DFT-r2SCAN run on low-density a-InGaZnO4 (ρ = 5.53 g/cm³), Ga atom (bonded to 4 O; 3.18 Å from the defect) at an O vacancy holding one H (charge -1; as H on metal; the missing O was bonded to 2 In, 1 Ga and 1 Zn; nearest metals Zn at 1.9 Å, Ga at 2.0 Å, In at 2.6 Å, In at 2.8 Å and Ga at 3.2 Å) (remark: such values missed their lab check; a learned potential made the glass; metals trap two of the electrons, and in HSE06 such forms are almost never as stable as charge +1) finished: ⁷¹Ga QCC (C_Q) = -26.4 MHz, η_Q = 0.89